Ir4Ni2AlIn5 (I4/mmm) by PBEsol => density of states N(E) averaged over approximately EF ± 0.4 eV 0.344 states/eV per atom, arithmetic mean of the Voigt and Reuss shear moduli 56.13 GPa, isotropic Young's modulus in the Voigt–Reuss–Hill (VRH) scheme 152.5 GPa, single-crystal elastic constant C11 265.6 GPa, single-crystal elastic constant C12 118.4 GPa, single-crystal elastic constant C13 166.7 GPa
MnS2 (R-3m) by rVV10 => density of states N(E) averaged over approximately EF ± 0.4 eV 0.359 states/eV per atom, spin polarisation near the Fermi level -22.65 %, largest local spin magnetic moment μ_spin 2.833 Bohr magnetons [observed: MnS2 (Pa-3): ordered moment = 5 μB (for Mn, 4.2 K)]
TiNiGe (P-62m) by r2SCAN-L => density of states N(E) averaged over approximately EF ± 0.4 eV 0.702 states/eV per atom
Ga4PN3 (Pm-3m) by PBEsol => density of states N(E) averaged over approximately EF ± 0.4 eV 0.304 states/eV per atom, highest phonon frequency at q = 0 for the cell used in the calculation 489.3 cm⁻¹
LaYSb (P4/nmm) by GAM => density of states N(E) averaged over approximately EF ± 0.4 eV 1.587 states/eV per atom
Sc6Au4AlIn (I4/mmm) by HISS => density of states N(E) averaged over approximately EF ± 0.4 eV 0.410 states/eV per atom
LaLuAg2Cu2Zn6 (Imm2), +1.6% (010) biaxial strain, out-of-plane dimension fixed by PBEsol => density of states N(E) averaged over approximately EF ± 0.4 eV 0.481 states/eV per atom, strain energy per atom 5.626 meV atom⁻¹, mean in-plane stress σ∥ (positive = tensile) 3.152 GPa
TaNb2Pd6Al3 (Cmmm) by OFR2 => density of states N(E) averaged over approximately EF ± 0.4 eV 0.596 states/eV per atom, NbPd2Al–TaPd2Al mixing energy (P4/mmm endmembers as reference) -0.648 meV atom⁻¹
CrAu5 (Cmmm), -2.25% biaxial strain in the (001) plane by LDA => density of states N(E) averaged over approximately EF ± 0.4 eV 0.468 states/eV per atom, largest local spin magnetic moment μ_spin 3.549 Bohr magnetons
MnWV4 (I-4m2) by AM05 => density of states N(E) averaged over approximately EF ± 0.4 eV 0.919 states/eV per atom, spin polarisation near the Fermi level 38.46 %, largest local spin magnetic moment μ_spin 2.472 Bohr magnetons
NbMoAl10 (P312) by HSE06 => density of states N(E) averaged over approximately EF ± 0.4 eV 0.255 states/eV per atom
BaSr3Al8 (P3m1) by PBEsol => density of states N(E) averaged over approximately EF ± 0.4 eV 0.502 states/eV per atom, arithmetic mean of the Voigt and Reuss shear moduli 34.05 GPa, isotropic Young's modulus in the Voigt–Reuss–Hill (VRH) scheme 83.05 GPa, single-crystal elastic constant C11 105.1 GPa, single-crystal elastic constant C12 22.59 GPa, single-crystal elastic constant C13 27.32 GPa
Ir3Se8 (R-3) by HSE06 => density of states N(E) averaged over approximately EF ± 0.4 eV 0.281 states/eV per atom
TaNi3 (Fmmm) by SCAN+rVV10 => density of states N(E) averaged over approximately EF ± 0.4 eV 0.412 states/eV per atom
YLuH4 (P4/mmm), superlattice, 1/1 stacking by HSE06 => density of states N(E) averaged over approximately EF ± 0.4 eV 0.176 states/eV per atom, arithmetic mean of the Voigt and Reuss shear moduli 61.15 GPa, isotropic Young's modulus in the Voigt–Reuss–Hill (VRH) scheme 149.5 GPa, isotropic Poisson ratio (VRH) 0.222, polycrystalline P-wave velocity 5.063 km s⁻¹, transverse wave speed cT in a polycrystalline solid 3.026 km s⁻¹
LaCo (Cmcm) by optB86b-vdW => density of states N(E) averaged over approximately EF ± 0.4 eV 0.848 states/eV per atom, spin polarisation near the Fermi level 0.98 %, largest local spin magnetic moment μ_spin 0.740 Bohr magnetons
EuNiZnAl2 (Fmm2) by r2SCAN+SOC => density of states N(E) averaged over approximately EF ± 0.4 eV 1.331 states/eV per atom, largest local spin magnetic moment μ_spin 6.376 Bohr magnetons, max. abs. orbital moment on a single atom 0.486 Bohr magnetons
LaYSeS (Cm) by HSE12s => density of states N(E) averaged over approximately EF ± 0.4 eV 0.360 states/eV per atom
GaAl3N2As2 (Cmm2) by HSE12 => density of states N(E) averaged over approximately EF ± 0.4 eV 0.089 states/eV per atom
NbWS4 (P2/m) by HSE06+D3(BJ) => density of states N(E) averaged over approximately EF ± 0.4 eV 0.352 states/eV per atom, highest phonon frequency at q = 0 for the cell used in the calculation 443.8 cm⁻¹
Mg6Hf2ZrIn3 (C2/m) by HSE06 => density of states N(E) averaged over approximately EF ± 0.4 eV 0.358 states/eV per atom
VTaO4 (F222) by AM05 (remark: not the ground state) => density of states N(E) averaged over approximately EF ± 0.4 eV 0.635 states/eV per atom, largest local spin magnetic moment μ_spin 1.550 Bohr magnetons
Ta2AgF12 (P-1) by r2SCAN => density of states N(E) averaged over approximately EF ± 0.4 eV 0.195 states/eV per atom
W3Mo3Al2C4 (P-3m1) by r2SCAN+SOC => density of states N(E) averaged over approximately EF ± 0.4 eV 0.660 states/eV per atom
Ta4ZrNbW2Co4 (Amm2), biaxial ε∥ = -0.75%, (001) plane by LDA => density of states N(E) averaged over approximately EF ± 0.4 eV 0.961 states/eV per atom
Hf3VO8 (Immm) by PBEsol => density of states N(E) averaged over approximately EF ± 0.4 eV 0.303 states/eV per atom, spin polarisation near the Fermi level 99.10 %, arithmetic mean of the Voigt and Reuss shear moduli 97.02 GPa, isotropic Young's modulus in the Voigt–Reuss–Hill (VRH) scheme 254.2 GPa, highest phonon frequency at q = 0 for the cell used in the calculation 795.6 cm⁻¹, largest local spin magnetic moment μ_spin 0.861 Bohr magnetons
HfFe2Pd9 (P-3m1) by optB88-vdW (remark: not the ground state) => density of states N(E) averaged over approximately EF ± 0.4 eV 0.918 states/eV per atom, spin polarisation near the Fermi level -40.99 %, largest local spin magnetic moment μ_spin 3.263 Bohr magnetons
Rh5Co (P4/mmm) by PBEsol => density of states N(E) averaged over approximately EF ± 0.4 eV 1.378 states/eV per atom, largest local spin magnetic moment μ_spin 1.565 Bohr magnetons
Nb5Si (Cmmm) by r2SCAN => density of states N(E) averaged over approximately EF ± 0.4 eV 0.808 states/eV per atom
epsilon-Ti2N (P42/mnm) by LDA => density of states N(E) averaged over approximately EF ± 0.4 eV 0.528 states/eV per atom
BaSrRu4P4 (Cmmm) by r2SCAN => density of states N(E) averaged over approximately EF ± 0.4 eV 0.334 states/eV per atom, highest phonon frequency at q = 0 for the cell used in the calculation 405.2 cm⁻¹, BaRu2P2–SrRu2P2 mixing energy (I4/mmm endmembers as reference) 10.77 meV atom⁻¹
NbZr5N6 (P4/mmm) by HSE03+SOC => density of states N(E) averaged over approximately EF ± 0.4 eV 0.310 states/eV per atom